compound & symmetry & case & method & remark & result \\
\hline
gaseous SiMe2(NHtBu) & - & name: (tert-butylamido)dimethylsilicon & binary-encounter-Bethe (BEB) theory on G0W0 levels//ωB97X-D3(BJ) & not checked against measurements & total electron impact ionisation cross-section at 50 eV 23.6 Å²; total electron impact ionisation cross-section at 70 eV 24.7 Å²; total electron impact ionisation cross-section at 100 eV 23.7 Å²; total electron impact ionisation cross-section at 200 eV 18.4 Å²; total electron impact ionisation cross-section at 500 eV 10.6 Å²; total electron impact ionisation cross-section at 1000 eV 6.38 Å² \\
amorphous oxide of Ga and Zn in the atomic ratio 5:1 & - & Ga atom (bonded to 4 O; to 5 O without the defect; 3.94 Å from the defect) at interstitial H (charge -1; as a hydroxyl; nearest metals Ga at 2.4 Å, Ga at 2.5 Å, Ga at 2.9 Å, Ga at 3.0 Å and Ga at 3.2 Å) & HSE06 on r2SCAN geometries & such values missed their lab check; a learned potential made the glass; metals trap two of the electrons; includes a lasting rearrangement of the glass & ⁷¹Ga C_Q 23.2 MHz \\
GaMe3 adsorbed on hydroxylated α-Al2O3(1-102), with 4.1 terminal OH and 4.1 bridging OH per nm² & - & coverage 0.82 per nm², intact & RPBE-D3//r2SCAN+rVV10 & not checked against measurements & binding energy to the surface (negative if bound) -1.04 eV \\
fluorite calcium fluoride & - & O_{F} center, net spin 1 μB at charge 0 and 0 μB at charge -1 & r²SCAN & this method missed its lab check & (0/−1) charge transition level above the VBM 3.07 eV; (0/−1) charge transition level below the CBM 4.96 eV \\
isolated Ru adatom at the A step of stepped Hf(0001) (square microfacet) & - & - & transition-state theory on PBEsol & the same calculation in r2SCAN+rVV10 missed its lab check on barriers; the prefactor is assumed, and may be tenfold off & step-down rate per path via exchange with a step-edge atom at 25 °C 280000 s⁻¹; step-down rate per path via exchange with a step-edge atom at 100 °C 7.3e+06 s⁻¹; step-down rate per path via exchange with a step-edge atom at 250 °C 3e+08 s⁻¹; step-down rate per path via exchange with a step-edge atom at 400 °C 2.4e+09 s⁻¹ \\
perovskite cell of 8 SrZrO3 units with 1 of its zirconium atoms replaced by germanium & - & stress-free, space group P-1, pseudocubic axes a ≤ b ≤ c, single domain at 0 K and fixed strain & LDA & the same calculation in r2SCAN+rVV10 missed its lab check & lowest principal static dielectric constant 30.2; middle eigenvalue of the static dielectric tensor 30.4; largest principal static dielectric constant 45.9 \\
RuSi (ruthenium monosilicide) & Pm-3m & silver diffusion via vacancies, on Ru's site, paired with a vacancy of Ru & r²SCAN & not checked against measurements; an upper bound; activation energies built on it missed their lab check & barrier to long-range 3D migration 3.89 eV; maximum saddle-point energy of the dopant-moving jumps, with the lowest dopant–vacancy pair as zero 1.68 eV \\
the second transition state in the aqueous cleavage of the Si-O bond of Si(OSiH3)3-OH (a cluster model of SiO2) by F⁻ with NH4⁺ & - & 3 further explicit waters, etchant at 1 mol/L, its parts already together, associative path; at this point: Si-O breaks and H transfer & B3LYP-D4/C-PCM & - & Si(central)–O(leaving) bond length 2.316 Å; imaginary frequency magnitude 134 cm-1 \\
Ni(CO)4 adsorbed at 3.8 CO nm⁻² precoverage on the Ni-terminated δ-Ni2Si(100) surface (axes b<a<c) & - & 1.05 nm² cell & rev-vdW-DF2 & this method missed its lab check on clean surfaces; the layer rearranges into a higher form than its reference, and a lower one may exist; it may split as it lands & ΔE_ads (negative for stable adsorption) -1.69 eV \\
La- and Mo-codoped o-ZrO2 (Pca2₁), La at 12.5% and Mo at 6.25% of the cation sublattice & - & stress-free, one quasi-random Zr26La4Mo2O64 cell & r2SCAN+rVV10 & - & average clamped static dielectric constant 30.2; static k value along the long a-axis at fixed strain 22.9; strain-clamped static dielectric constant ε_bb 33.1; static dielectric tensor component ε_33 at fixed strain, with 3 along the polar axis c 34.5 \\
surface reaction MoF6_ads → MoF5_ads + F_ads on Mo(321) with 5.4 × 10¹⁴ cm⁻² of preadsorbed CH3 & - & 1.11 nm² cell & optB88-vdW//rev-vdW-DF2 & the same calculation in rev-vdW-DF2 missed its lab check on clean surfaces' barriers; further bonds break past the saddle & energy of the activated complex relative to the reactant in the gas phase -3.60 eV \\
Zn-substituted BeO in the zinc blende structure, with a Zn cation site fraction of 16.7% & - & stress-free, one quasi-random Be40Zn8O48 cell & r2SCAN+rVV10 & not checked against measurements & a lattice parameter 3.919 Å \\
amorphous In-Ga oxide (In:Ga = 3:1) & - & O atom (bonded to 4 In at 2.15 to 2.22 Å), defect-free, quenched sample 5 & HSE06 on r2SCAN geometries & such values missed their lab check; a learned potential made the glass & ¹⁷O quadrupolar coupling constant C_Q -1.89 MHz \\
CuCl(110) surface & - & reaction Cu* + Cl* + Hacnac(g) → Cu(acnac)* + HCl(g) (acnac = 4-iminopent-2-en-2-olate) at a top Cu atom (originally bonded to 3 Cl), 1.60 nm² cell & r2SCAN+rVV10 & not checked against measurements; the whole slab distorted, so it may not be the real surface & reaction energy of ligand uptake 0.32 eV \\
amorphous oxide of In and Zn in the atomic ratio 1:3 & - & Zn atom (neighbours O at 1.94, 1.96, 2.03 and 2.19 Å; nearest metal Zn at 3.08 Å; 7.52 Å from the defect) at an O vacancy holding one H (charge 0; as H on metal; the missing O was bonded to 2 In and 2 Zn; nearest metals In at 2.0 Å, Zn at 2.1 Å, Zn at 2.3 Å, In at 2.6 Å and Zn at 2.7 Å) & LAK on r2SCAN geometries & not checked against measurements; a learned potential made the glass; it may ionize in a larger cell; the isotropic part lacks core polarization; this form is never the stable one in HSE06 & isotropic value of the ⁶⁷Zn hyperfine A tensor 16.2 MHz; ⁶⁷Zn hyperfine principal value (smallest in magnitude) 15.3 MHz; intermediate-magnitude principal component of the zinc-67 hyperfine interaction 15.7 MHz; principal value of A(⁶⁷Zn) with the largest magnitude 17.7 MHz \\
cubic yttrium oxide & Ia-3 & Ca_{Y}–Ca_{Y} pair, charge -1, spin 1/2, on the Y site with 6 O at a mean 2.28 Å and the Y site with 6 O at a mean 2.28 Å, about C1 symmetry, nucleus: Ca with 6 O at 2.30 to 2.49 Å, part of the defect, 2.49 Å from the atom with the most spin & DD-PBE0 on HSE06 geometries & this charge is never the stable one & C_Q(⁴³Ca) -4.08 MHz; spin density integrated over the atom's Voronoi cell -0.003 electrons \\